First-principles data

[HSE12] Ga2Fe3(11-20) [R-3m, No. 166], 6.1-Å-thick slab (remark: doubtful: the cells may be in different spin or electronic states, so their differences needn't come from the stated change): work function = 4.72 eV
[r2SCAN+SOC] Sr2IrN2 [I4/mmm], (001) surface, 18.6 Å film: work function = 1.47 eV
[r2SCAN] Hf2CN(001) [I41/amd, No. 141], 9.1-Å-thick slab (remark: doubtful): work function = 2.80 eV
[LDA] Fe2Co2Pd, (101) film, about 11 Å thick (on the ordered crystal's own axes): work function = 4.36 eV
[r2SCAN] GaCu2Y2(100) [Immm, No. 71], 6.2-Å-thick slab: work function = 3.55 eV
[r2SCAN] Ni3Mg2P(10-10) [P63/mmc, No. 194], 8.5-Å-thick slab: work function = 4.07 eV
[HSE06] Zn3Zr2Hf(110) [P4/mmm, No. 123], 9.3-Å-thick slab: work function = 4.17 eV
[r2SCAN+D3(BJ)-ATM] CrB-type YSi [Cmcm], (001) surface, 17.1 Å film: work function = 3.11 eV
[WC] InAg5Au6, (001) slab, thickness ≈ 12 Å, indexed as {110} in the underlying tetragonal cell: work function = 4.56 eV
[r2SCAN] Mo4W2Nb(100) [I4mm, No. 107], 4.7-Å-thick slab: work function = 3.89 eV
[r2SCAN] Nb2ScO6(001) [P21/c, No. 14], 8.5-Å-thick slab: work function = 4.28 eV
[HSE06] Zr3O2, (10-11) film, about 12 Å thick (remark: doubtful: this k-mesh is coarse for a metal): work function = 2.78 eV
[HSE06] CuRu3Ta2Ti2(11-20) [R3m, No. 160], 4.4-Å-thick slab: work function = 4.36 eV
[HSEsol] Zn5Cu4Rh(101) [P4/mmm, No. 123], 11.6-Å-thick slab: work function = 4.30 eV
[HSE06] InZnLaCa, (110) slab, ca. 8 Å thick, outermost calcium exchanged for europium: work function = 3.29 eV
[r2SCAN] RhLaGe(11-20) [P63/mmc, No. 194], 4.2-Å-thick slab: work function = 3.73 eV
[HSE06] Rh2AsSb [P21/c], (001) surface, 11.5 Å film: work function = 4.82 eV
[PBEsol] Sc2Rh3Ga [P-3m1], (10-10) surface, 11.4 Å film: work function = 3.90 eV
[HSE06] PtRb2Te2(100) [Immm, No. 71], 10.0-Å-thick slab (remark: doubtful): work function = 3.32 eV
[HSE06] Al4Zn4Mg5(101) [I4/m, No. 87], 3.8-Å-thick slab: work function = 3.72 eV
[PBEsol] Ru5Cr8(10-11) [R-3m, No. 166], 3.9-Å-thick slab: work function = 4.58 eV
[mBEEF] V2HfB6(10-10) [P6/mmm, No. 191], 4.6-Å-thick slab: work function = 5.50 eV
[HSE06] Pd2Pt5Fe5, (100) slab, thickness t ≈ 12 Å (ordered-cell indices): work function = 4.50 eV
[HSE06] TaNbWMo, (110) film, about 9 Å thick, with Cu for the outermost Mo: work function = 4.43 eV